[r2SCAN+rVV10] tetragonal Y4RuNi3 (space group #139), 50% unlike-species pairs, I4/mmm ordering: electronic density of states near the Fermi level (within about 0.4 eV) = 0.586 states/eV per atom, ΔE vs. P4/mmm order = 8.462 meV atom⁻¹
[MS1] trigonal WTa2S2Se4 (space group #156): electronic density of states near the Fermi level (within about 0.2 eV) = 0.519 states/eV per atom